Calculated properties

- AuRbSe [Pmma]: r²SCAN+rVV10 ΔE(VB1–VB2) 0.22 eV
- NbSmSr₂O₆ [P2₁/c]: r²SCAN ΔE(VB1–VB2) 0.00 eV
- ZnSeO4 [Pmn21]: r²SCAN ΔE(VB1–VB2) 0.00 eV
- K₅AsS₄F₂ [Amm2]: r²SCAN+rVV10 ΔE(VB1–VB2) 0.15 eV